DFT results

| formula | symmetry | system | method | remark | theoretical E_g [eV] |
|---|---|---|---|---|---|
| (1 0 0) Mg₃O₄Zn surface | Imm2, orthorhombic | 7.0 Å film | HISS | - | 4.63 |
| Nb₆S₁₆SnW | Pm, monoclinic | - | DFT-LDA | - | 0.00 |
| AsCdSbSn | Cm, monoclinic | - | vdW-DF3-opt1 | - | 0.00 |
| Fe4Pd3Ni | C2/m | - | HSE06 hybrid DFT | - | 0.00 |
| (1 0 0) As₄Ga₅N surface | Imm2, orthorhombic | 7.7 Å film | r2SCAN+SOC | - | 1.60 |
| AgGa₂La₈ | C2/m, monoclinic | - | DFT (PBEsol) | - | 0.00 |
| (1 0 1) CaCu₄Zn₂ surface | I4/mmm, tetragonal | 3.9 Å film | HSE06 hybrid DFT | - | 0.00 |
| AuBr₂K₃ | Immm, orthorhombic | - | DD-r2SCANH | - | 5.21 |
| AlLaO₆W | P312, trigonal | - | HISS+SOC | - | 5.34 |
| Ag₂CaS₄Si | I222, orthorhombic | - | r2SCAN0 | - | 2.50 |
| (1 1 0) Au₄PtSc₅ surface | P4/mmm, tetragonal | 9.4 Å film | DFT (PBEsol) | - | 0.00 |
| Au₃Mn | P6₃/mmc, hexagonal | - | HSE06 hybrid DFT | not the ground state | 0.00 |
| CoMg₈ | P6̄2m, hexagonal | - | DFT (PBEsol) | - | 0.00 |
| Mo₃S₅Se₅W₂ | Cm, monoclinic | 2D sheet, 1 layer | HSE06+D3(BJ) | - | 2.03 |
| BiIn₂Sb₃Te₉ | Cm, monoclinic | 2D sheet, 2 layers | r2SCAN+D3(BJ) | - | 0.26 |
| (112̄0) Ta₂W surface | P3̄m1, trigonal | 9.1 Å film | HSE06 hybrid DFT | - | 0.00 |